| formula | symmetry | method | energy relative to the composition-weighted average of RbMgAsCl6 and RbMgAsBr6 in their P312 forms [meV atom⁻¹] |
|---|---|---|---|
| RbMgAsBrCl5 | #1 | r2SCAN+SOC | -1.098 |